Calculations on P42/nmc tetragonal ZrO2 containing 9.38% silicon on the metal sites (unstressed, disorder represented by a single Zr29Si3O64 quasirandom cell) with DFT-PBEsol (remark: the same calculation in r2SCAN+rVV10 missed its lab check; the tetragonal cell is distorted, and is tetragonal only on average; the cell is held, and may deform if free) yield an average clamped static dielectric constant of 44.3, a lowest principal static dielectric constant at constant strain of 20.4, an intermediate principal clamped static permittivity ε^S of 42.6 and a highest principal static k value at fixed strain of 70.0.
With HSE06 ΔSCF on r2SCAN+rVV10 geometries, we obtain for a C atom (in CH3O; bonded to 3 H and O) of reacted SiMe3(OMe) (split into C3H9Si (on O) and CH3O (on Hf)) on hydroxylated monoclinic HfO2(-111), with 2.3 terminal OH and 2.3 bridging OH per nm² (coverage 0.76 per nm²) (remark: not checked against measurements; other products may be lower) a core-level C 1s binding-energy shift (relative to C bonded to 3 H and O in gaseous SiMe3(OMe)) of -0.94 eV.
With HSEsol, we obtain for Zn on Ga's site next to Zn on Ga's site in InGaZnO4 (P2/m) (with its cations ordered, in its lowest form at each charge) (remark: the supercell may bias an open shell's anisotropy; not checked against measurements) a formation energy shift per percent of tensile biaxial (001) strain, q = -1, at EF = EV of -117 meV/% and a strain derivative of the defect formation energy under uniaxial tension along [100], charge state -1, Fermi level at the VBM of -8 meV/%.
With HSE06 on r2SCAN+rVV10 geometries, we obtain for Co-substituted Pbca ZrO2 (antipolar orthorhombic), Co/(all cations) = 6.25%, compensating O vacancy site fraction = 3.12% (unstressed, disorder represented by a single Zr30Co2O62 quasirandom cell) (remark: not checked against measurements) a calculated band gap Eg (counting any defect levels) of 4.2 eV.